Calculated properties

Crystal; System; Theory; Mean distance from Si to 3 N neighbours (for the defect's Si) [Å]
aluminium nitride; nitrogen vacancy complexed with a silicon dopant on an aluminum site, charge 0, C3v symmetry; RPBE at r2SCAN's lattice; 1.834